First-principles data

According to HSE06 (partly with r²SCAN force constants) + T-matrix and Boltzmann transport, K on Si's site in beta-Si3N4 [P63/m] (charge -3, K relaxed off the site, like an interstitial beside a vacancy, no free-carrier scattering, 1e20 defects/cm³, averaged over directions) (remark: the same calculation in r2SCAN missed its lab check on dopants that give free carriers; the defect's scattering is probably a little low; this method makes the pure crystal's conductivity far too high; a defect's relative effect may be much too large; rough, as a distortion around the defect is nearly unstable) has a loss of lattice thermal conductivity (LTC) at room temperature of 63 %.
According to r²SCAN + T-matrix and Boltzmann transport, Cr_{Ga} in α-Ga2O3 (neutral defect with 3 unpaired electrons, concentration 1 × 10²⁰ cm⁻³, directionally averaged) (remark: this method missed its lab check; leaves out scattering by the defect's spin or reorientation) has a loss of lattice thermal conductivity (LTC) at room temperature of 2.0 % and a defect contribution to the thermal resistivity at room temperature of 1.2 m K/kW.